Crystal; Symmetry; Case; experimental value; Functional; Remark; Electron effective mass m* [m_0]
orthorhombic Ca2BiNbO6; #25; -; -; GGA-PBEsol; doubtful; 2.26
orthorhombic Ba3HfZr2O9; #65; +3% biaxial strain parallel to (001), zero out-of-plane strain; -; GGA-PBEsol; -; 0.50
GaInAl2N4; P4/mmm; at 8 GPa; -; revPBE; -; 0.28
zinc-blende ZnS; #216; +1.6% axial strain along [001] at fixed cross-section; unstrained ZnS (cubic, F-43m): electron mass 0.34 m_e; GGA-PBE; -; 0.17